baddeleyite (ZrO₂), F–Al defect pair (Fᵢ–Al_Zr), charge -1, spin 1/2, about C1 symmetry, nucleus: Zr with 7 O at 2.09 to 2.29 Å and 1 F at 2.15 Å, 2.21 Å from the atom with the most spin; DD-PBE0 on HSE06 geometries (remark: this charge is never the stable one; the isotropic part lacks core polarization); axial ⁹¹Zr hyperfine coupling b (A∥ = a + 2b) 0.73 MHz
HfZrO₄ (space group Pc, No. 7), H–Y defect pair (Hᵢ–Y_Hf), polar orthorhombic phase, Hf and Zr in alternate (001) planes, charge -1, spin 1/2, about C1 symmetry, nucleus: Zr with 7 O at 2.03 to 2.30 Å, 3.55 Å from the atom with the most spin; HSE06 (remark: hardly checked against measurements for such a metal; this charge is never the stable one; the orbital term is left out, and may be large; the isotropic part lacks core polarization); axial ⁹¹Zr hyperfine coupling b (A∥ = a + 2b) -0.71 MHz